Computed values

## SiO2 (amorphous, dried, strained and exposed Si, free OH: 1.4/nm²), surface O atom (bonded to Si, and to Hf of the adsorbate; 0.2 Å below the adsorbate-free surface's top heavy atom) beside the adsorbed product of the step O-H* + HfCl4 → O-HfCl3* + HCl, surface concentration Γ = 0.69 nm⁻²
HSE06 ΔSCF on r2SCAN+rVV10 geometries results
remark: its lab check passed, but had no case like this; one small patch, and a learned potential made the glass; the surface is metastable, as it has a lower form; the product may have lower forms
O 1s XPS binding energy referred to the vacuum level of the surface before adsorption and calibrated to a single measured peak: 537.63 eV
O 1s BE shift from the substrate signal: -0.53 eV